DFT results

- amorphous indium-gallium oxide (1:2 In:Ga), O atom (bonded to 2 Ga; 3.37 Å from the defect) at an O vacancy (charge 0; the missing O was bonded to 3 Ga; nearest metals Ga at 1.5 Å, Ga at 1.5 Å, Ga at 2.4 Å, Ga at 3.0 Å and Ga at 3.0 Å): DFT (r2SCAN) (remark: not checked against measurements; a learned potential made the glass; with the core hole its sign may differ) initial-state ΔBE(O 1s) vs. the O mean in the defect-free film -0.73 eV, defect-induced initial-state shift in the O 1s binding energy of the same atom 0.09 eV
- amorphous indium-zinc oxide (1:1 In:Zn), O atom (bonded to 2 In and 2 Zn; 3.12 Å from the defect) at an O vacancy holding one H (charge -1; as H on metal; the missing O was bonded to 1 In and 2 Zn; nearest metals Zn at 1.7 Å, In at 1.9 Å, Zn at 2.0 Å, Zn at 3.1 Å and Zn at 3.4 Å): DFT (r2SCAN) (remark: not checked against measurements; a learned potential made the glass; it may ionize in a larger cell; metals trap two of the electrons, and in HSE06 such forms are almost never as stable as charge +1; without the cell's charged background, about 0.2 eV higher per unit of positive charge; with the core hole its sign may differ) initial-state ΔBE(O 1s) vs. the O mean in the defect-free film 0.24 eV, defect-induced initial-state shift in the O 1s binding energy of the same atom 0.02 eV
- amorphous gallium-zinc oxide (1:5 Ga:Zn), O atom (bonded to 2 Ga and 1 Zn; 2.95 Å from the defect) at interstitial H (charge -1; as H on metal; nearest metals Zn at 1.5 Å, Zn at 2.0 Å, Zn at 2.7 Å, Zn at 2.8 Å and Zn at 3.0 Å): DFT (r2SCAN) (remark: not checked against measurements; a learned potential made the glass; usually not the lowest form at this charge; without the cell's charged background, about 0.2 eV higher per unit of positive charge; with the core hole its sign may differ) initial-state ΔBE(O 1s) vs. the O mean in the defect-free film -0.08 eV, defect-induced initial-state shift in the O 1s binding energy of the same atom -0.11 eV
- amorphous gallium-zinc oxide (2:1 Ga:Zn), O atom (bonded to 2 Ga and 1 Zn; 2.63 Å from the defect) at an O vacancy (charge +2; the missing O was bonded to 2 Ga and 1 Zn; nearest metals Ga at 1.9 Å, Ga at 2.1 Å, Zn at 2.5 Å, Ga at 3.4 Å and Ga at 3.5 Å): DFT (r2SCAN) (remark: not checked against measurements; a learned potential made the glass; without the cell's charged background, about 0.2 eV higher per unit of positive charge; with the core hole its sign may differ) initial-state ΔBE(O 1s) vs. the O mean in the defect-free film 0.35 eV, defect-induced initial-state shift in the O 1s binding energy of the same atom 0.64 eV
- a-In–Ga–Zn–O with cation ratio In:Ga:Zn = 2:3:1, O atom (bonded to 1 In, 2 Ga and 1 Zn; 3.95 Å from the defect) at interstitial H (charge -1; as a hydroxyl; nearest metals In at 2.6 Å, Ga at 2.8 Å, In at 2.9 Å, Ga at 3.0 Å and In at 3.1 Å): DFT (r2SCAN) (remark: not checked against measurements; a learned potential made the glass; metals trap two of the electrons, and in HSE06 such forms are almost never as stable as charge +1; includes a lasting rearrangement of the glass; without the cell's charged background, about 0.2 eV higher per unit of positive charge; with the core hole its sign may differ) initial-state ΔBE(O 1s) vs. the O mean in the defect-free film -0.01 eV, defect-induced initial-state shift in the O 1s binding energy of the same atom -0.02 eV
- amorphous InGaZnO4 generated with a cooling rate of 270 K/ps, O atom (bonded to 1 In, 1 Ga and 1 Zn; 3.95 Å from the defect) at an O vacancy (charge +2; the missing O was bonded to 1 In, 1 Ga and 1 Zn; nearest metals Zn at 1.9 Å, In at 2.2 Å, Zn at 2.5 Å, Ga at 3.1 Å and Zn at 3.4 Å): DFT (r2SCAN) (remark: not checked against measurements; a learned potential made the glass; includes a lasting rearrangement of the glass; without the cell's charged background, about 0.2 eV higher per unit of positive charge; with the core hole its sign may differ) initial-state ΔBE(O 1s) vs. the O mean in the defect-free film 0.31 eV, defect-induced initial-state shift in the O 1s binding energy of the same atom -0.21 eV
- amorphous indium-zinc oxide (1:5 In:Zn), O atom (bonded to 3 In and 1 Zn; 3.67 Å from the defect) at an O vacancy holding one H (charge -1; as H on metal; the missing O was bonded to 1 In and 3 Zn; nearest metals Zn at 1.8 Å, Zn at 2.0 Å, Zn at 2.2 Å, In at 2.7 Å and Zn at 3.0 Å): DFT (r2SCAN) (remark: not checked against measurements; a learned potential made the glass; it may ionize in a larger cell; metals trap two of the electrons, and in HSE06 such forms are almost never as stable as charge +1; includes a lasting rearrangement of the glass; without the cell's charged background, about 0.2 eV higher per unit of positive charge; with the core hole its sign may differ) initial-state ΔBE(O 1s) vs. the O mean in the defect-free film -0.11 eV, defect-induced initial-state shift in the O 1s binding energy of the same atom 0.00 eV
- a-In–Ga–Zn–O with cation ratio In:Ga:Zn = 3:1:1, O atom (bonded to 3 In; 2.90 Å from the defect) (the higher in shift of 2 such) at interstitial H (charge -1; as H on metal; nearest metals In at 1.8 Å, In at 2.2 Å, In at 2.8 Å, Ga at 3.6 Å and In at 3.6 Å): DFT (r2SCAN) (remark: not checked against measurements; a learned potential made the glass; the structure isn't a minimum in HSE06; usually not the lowest form at this charge; includes a lasting rearrangement of the glass; without the cell's charged background, about 0.2 eV higher per unit of positive charge; with the core hole its sign may differ) initial-state ΔBE(O 1s) vs. the O mean in the defect-free film -0.17 eV, defect-induced initial-state shift in the O 1s binding energy of the same atom 0.04 eV
- a-In–Ga–Zn–O with cation ratio In:Ga:Zn = 3:2:1, O atom (bonded to 2 In and 1 Ga; 2.86 Å from the defect) at an O vacancy holding one H (charge +1; as H on metal; the missing O was bonded to 1 In, 1 Ga and 1 Zn; nearest metals Ga at 1.8 Å, Zn at 1.9 Å, In at 2.3 Å, Ga at 3.2 Å and Ga at 3.5 Å): DFT (r2SCAN) (remark: not checked against measurements; a learned potential made the glass; without the cell's charged background, about 0.2 eV higher per unit of positive charge; with the core hole its sign may differ) initial-state ΔBE(O 1s) vs. the O mean in the defect-free film 0.04 eV, defect-induced initial-state shift in the O 1s binding energy of the same atom 0.08 eV
- amorphous In-Ga oxide (In:Ga = 1:5), O atom (bonded to 1 In and 2 Ga; 3.97 Å from the defect) at an O vacancy holding one H (charge -1; as H on metal; the missing O was bonded to 3 Ga; nearest metals Ga at 1.6 Å, Ga at 1.8 Å, Ga at 2.5 Å, Ga at 3.4 Å and Ga at 3.6 Å): DFT (r2SCAN) (remark: not checked against measurements; a learned potential made the glass; metals trap two of the electrons, and in HSE06 such forms are almost never as stable as charge +1; without the cell's charged background, about 0.2 eV higher per unit of positive charge; with the core hole its sign may differ) initial-state ΔBE(O 1s) vs. the O mean in the defect-free film 0.16 eV, defect-induced initial-state shift in the O 1s binding energy of the same atom -0.05 eV
- amorphous Ga-Zn oxide (Ga:Zn = 1:1), O atom (bonded to 1 Ga and 3 Zn; 3.73 Å from the defect) at interstitial H (charge -1; as a hydroxyl; nearest metals Ga at 2.5 Å, Ga at 2.6 Å, Zn at 2.6 Å, Zn at 2.9 Å and Zn at 3.4 Å): DFT (r2SCAN) (remark: not checked against measurements; a learned potential made the glass; metals trap two of the electrons; includes a lasting rearrangement of the glass; without the cell's charged background, about 0.2 eV higher per unit of positive charge; with the core hole its sign may differ) initial-state ΔBE(O 1s) vs. the O mean in the defect-free film -0.57 eV, defect-induced initial-state shift in the O 1s binding energy of the same atom 0.01 eV
- amorphous In-Ga-Zn oxide (In:Ga:Zn = 1:2:1), O atom (neighbours Ga at 1.89 Å (which has 4 O), Ga at 1.92 Å (3 O), Ga at 1.98 Å (5 O); 2.08 Å from the defect) at an O vacancy with one H 2.4 Å away (charge -1; as H on metal; the missing O was bonded to 3 Ga; the metals nearest to the vacant site are Ga at 1.4 Å, Zn at 2.0 Å, Ga at 2.3 Å, Zn at 3.0 Å and Ga at 3.2 Å): DFT (r2SCAN) (remark: not checked against measurements; a learned potential made the glass; metals trap two of the electrons, and in HSE06 such forms are almost never as stable as charge +1; without the cell's charged background, about 0.2 eV higher per unit of positive charge; with the core hole its sign may differ) initial-state ΔBE(O 1s) vs. the O mean in the defect-free film 0.44 eV, defect-induced initial-state shift in the O 1s binding energy of the same atom 0.65 eV
- amorphous indium-gallium oxide (1:1 In:Ga), O atom (bonded to 1 In and 2 Ga; 2.96 Å from the defect) at an O vacancy with one H 2.5 Å away (charge -1; as H on metal; the missing O was bonded to 3 In; the metals nearest to the vacant site are In at 1.6 Å, In at 1.9 Å, In at 2.2 Å, Ga at 3.2 Å and In at 3.5 Å): DFT (r2SCAN) (remark: not checked against measurements; a learned potential made the glass; metals trap two of the electrons, and in HSE06 such forms are almost never as stable as charge +1; without the cell's charged background, about 0.2 eV higher per unit of positive charge; with the core hole its sign may differ) initial-state ΔBE(O 1s) vs. the O mean in the defect-free film -0.08 eV, defect-induced initial-state shift in the O 1s binding energy of the same atom 0.03 eV
- amorphous indium-zinc oxide (2:1 In:Zn), O atom (bonded to 4 In; 3.28 Å from the defect) at an O vacancy with one H 3.7 Å away (charge -1; as H on metal; the missing O was bonded to 1 In and 2 Zn; the metals nearest to the vacant site are Zn at 1.7 Å, In at 1.8 Å, Zn at 1.8 Å, Zn at 3.0 Å and In at 3.4 Å): DFT (r2SCAN) (remark: not checked against measurements; a learned potential made the glass; it may ionize in a larger cell; metals trap two of the electrons, and in HSE06 such forms are almost never as stable as charge +1; without the cell's charged background, about 0.2 eV higher per unit of positive charge; with the core hole its sign may differ) initial-state ΔBE(O 1s) vs. the O mean in the defect-free film 0.41 eV, defect-induced initial-state shift in the O 1s binding energy of the same atom -0.16 eV
- a-In–Ga–Zn–O with cation ratio In:Ga:Zn = 5:1:3, O atom (bonded to 1 In, 1 Ga and 1 Zn; to 1 In, 1 Ga and 2 Zn without the defect; 2.39 Å from the defect) at an O vacancy holding one H (charge +1; as H on metal; the missing O was bonded to 2 In and 2 Zn; nearest metals Zn at 1.9 Å, Zn at 2.0 Å, In at 2.2 Å, In at 2.4 Å and Ga at 3.3 Å): DFT (r2SCAN) (remark: not checked against measurements; a learned potential made the glass; without the cell's charged background, about 0.2 eV higher per unit of positive charge; with the core hole its sign may differ) initial-state ΔBE(O 1s) vs. the O mean in the defect-free film 0.18 eV, defect-induced initial-state shift in the O 1s binding energy of the same atom -0.44 eV
- a-In–Ga–Zn–O with cation ratio In:Ga:Zn = 2:1:3, O atom (bonded to 1 In and 3 Zn; 3.65 Å from the defect) at interstitial H (charge -1; as a hydroxyl; nearest metals Zn at 2.1 Å, Zn at 2.3 Å, Zn at 2.4 Å, In at 2.5 Å and In at 2.7 Å): DFT (r2SCAN) (remark: not checked against measurements; a learned potential made the glass; the structure isn't a minimum in HSE06; metals trap two of the electrons, and in HSE06 such forms are almost never as stable as charge +1; includes a lasting rearrangement of the glass; without the cell's charged background, about 0.2 eV higher per unit of positive charge; with the core hole its sign may differ) initial-state ΔBE(O 1s) vs. the O mean in the defect-free film 0.06 eV, defect-induced initial-state shift in the O 1s binding energy of the same atom -0.10 eV
- a-In–Ga–Zn–O with cation ratio In:Ga:Zn = 3:1:2, O atom (bonded to 2 In and 2 Zn; 3.90 Å from the defect) at interstitial H (charge +1; as a hydroxyl; nearest metals Ga at 2.3 Å, In at 2.7 Å, In at 2.7 Å, In at 2.9 Å and In at 2.9 Å): DFT (r2SCAN) (remark: not checked against measurements; a learned potential made the glass; includes a lasting rearrangement of the glass; without the cell's charged background, about 0.2 eV higher per unit of positive charge; with the core hole its sign may differ) initial-state ΔBE(O 1s) vs. the O mean in the defect-free film 0.13 eV, defect-induced initial-state shift in the O 1s binding energy of the same atom 0.16 eV
- a-In–Ga–Zn–O with cation ratio In:Ga:Zn = 1:3:6, O atom (bonded to 3 In and 1 Zn; 3.78 Å from the defect) at an O vacancy holding one H (charge -1; as H on metal; the missing O was bonded to 1 Ga and 3 Zn; nearest metals Zn at 1.5 Å, Ga at 1.7 Å, Zn at 2.0 Å, Zn at 2.3 Å and Ga at 3.5 Å): DFT (r2SCAN) (remark: not checked against measurements; a learned potential made the glass; metals trap two of the electrons, and in HSE06 such forms are almost never as stable as charge +1; without the cell's charged background, about 0.2 eV higher per unit of positive charge; with the core hole its sign may differ) initial-state ΔBE(O 1s) vs. the O mean in the defect-free film -0.29 eV, defect-induced initial-state shift in the O 1s binding energy of the same atom -0.13 eV
- amorphous indium-zinc oxide (1:3 In:Zn), O atom (bonded to 1 In and 3 Zn; 2.83 Å from the defect) at interstitial H (charge -1; as H on metal; nearest metals Zn at 1.7 Å, Zn at 1.8 Å, Zn at 2.4 Å, Zn at 3.0 Å and Zn at 3.3 Å): DFT (r2SCAN) (remark: not checked against measurements; a learned potential made the glass; it may ionize in a larger cell; usually not the lowest form at this charge; without the cell's charged background, about 0.2 eV higher per unit of positive charge; with the core hole its sign may differ) initial-state ΔBE(O 1s) vs. the O mean in the defect-free film -0.55 eV, defect-induced initial-state shift in the O 1s binding energy of the same atom -0.28 eV
- amorphous indium-zinc oxide (5:1 In:Zn), O atom (bonded to 3 In; 3.73 Å from the defect) at interstitial H (charge -1; as H on metal; nearest metals Zn at 1.7 Å, In at 2.0 Å, Zn at 2.5 Å, Zn at 3.2 Å and In at 3.3 Å): DFT (r2SCAN) (remark: not checked against measurements; a learned potential made the glass; usually not the lowest form at this charge; without the cell's charged background, about 0.2 eV higher per unit of positive charge; with the core hole its sign may differ) initial-state ΔBE(O 1s) vs. the O mean in the defect-free film -0.49 eV, defect-induced initial-state shift in the O 1s binding energy of the same atom 0.00 eV
- amorphous In-Ga-Zn oxide (In:Ga:Zn = 10:1:1), O atom (bonded to 3 In and 1 Zn; 2.87 Å from the defect) at interstitial H (charge -1; as H on metal; nearest metals In at 1.8 Å, Zn at 2.7 Å, In at 2.9 Å, In at 3.3 Å and Ga at 3.3 Å): DFT (r2SCAN) (remark: not checked against measurements; a learned potential made the glass; the structure isn't a minimum in HSE06; usually not the lowest form at this charge; without the cell's charged background, about 0.2 eV higher per unit of positive charge; with the core hole its sign may differ) initial-state ΔBE(O 1s) vs. the O mean in the defect-free film -0.45 eV, defect-induced initial-state shift in the O 1s binding energy of the same atom -0.05 eV
- amorphous In-Ga oxide (In:Ga = 3:1), O atom (bonded to 2 In and 1 Ga; 2.08 Å from the defect) at an O vacancy (charge 0; the missing O was bonded to 2 In and 2 Ga; nearest metals Ga at 1.7 Å, In at 2.3 Å, Ga at 2.4 Å, In at 2.5 Å and Ga at 3.5 Å): DFT (r2SCAN) (remark: not checked against measurements; a learned potential made the glass; the structure isn't a minimum in HSE06; it may ionize in a larger cell; with the core hole its sign may differ) initial-state ΔBE(O 1s) vs. the O mean in the defect-free film 0.18 eV, defect-induced initial-state shift in the O 1s binding energy of the same atom 0.49 eV
- amorphous gallium-zinc oxide (5:1 Ga:Zn), O atom (bonded to 2 Ga and 1 Zn; 3.84 Å from the defect) (the lower in shift of 2 such) at interstitial H (charge +1; as a hydroxyl; nearest metals Ga at 2.4 Å, Ga at 2.5 Å, Ga at 2.9 Å, Ga at 3.0 Å and Ga at 3.0 Å): DFT (r2SCAN) (remark: not checked against measurements; a learned potential made the glass; without the cell's charged background, about 0.2 eV higher per unit of positive charge; with the core hole its sign may differ) initial-state ΔBE(O 1s) vs. the O mean in the defect-free film -0.42 eV, defect-induced initial-state shift in the O 1s binding energy of the same atom -0.46 eV
- a-In–Ga–Zn–O with cation ratio In:Ga:Zn = 2:1:2, O atom (bonded to 1 In, 1 Ga and 2 Zn; 3.02 Å from the defect) at an O vacancy (charge 0; the missing O was bonded to 2 In and 1 Ga; nearest metals In at 1.5 Å, In at 2.0 Å, Ga at 2.1 Å, Ga at 3.2 Å and Zn at 3.4 Å): DFT (r2SCAN) (remark: not checked against measurements; a learned potential made the glass; with the core hole its sign may differ) initial-state ΔBE(O 1s) vs. the O mean in the defect-free film 0.37 eV, defect-induced initial-state shift in the O 1s binding energy of the same atom -0.12 eV